DFT results

Task: estimate the DFT (PBEsol) result for KLuS2 (potassium lutetium sulfide) in P63/mmc, No. 194.
Answer: conduction-band effective mass 0.51 m_0

Q: What does OFR2 give for C8H14O6Se2 in P-1, No. 2 (remark: doubtful)?
A: The conduction-band effective mass is 1.90 m_0.

Task: estimate the DFT (PBEsol) result for C24H56BiI9N4 in P-1, No. 2 (+1.5% uniaxial strain parallel to [010]) (remark: doubtful).
Answer: conduction-band effective mass 4.00 m_0

Q: What does r2SCAN meta-GGA give for K2PdF6 (potassium palladium fluoride) in Fm-3m, No. 225?
A: The conduction-band effective mass is 1.96 m_0.

Q: What does HSE12 give for Ba2CdO3 (barium cadmium oxide) in I4/mmm, No. 139?
A: The conduction-band effective mass is 0.39 m_0.

Task: estimate the r2SCAN+rVV10 result for Ga3Al3P4Sb2 in P3m1, No. 156 (remark: doubtful: the gap is so narrow that the bands may be inverted).
Answer: conduction-band effective mass 0.12 m_0

Task: estimate the r2SCAN meta-GGA result for TlGaF6 (thallium gallium fluoride) in R-3, No. 148 (under biaxial strain of +3% in the (0001) plane).
Answer: conduction-band effective mass 0.57 m_0

Q: What does r2SCAN+rVV10 give for Sr2Ti2SnO8 (strontium titanium tin oxide) in C2/m, No. 12 (remark: doubtful)?
A: The conduction-band effective mass is 2.44 m_0.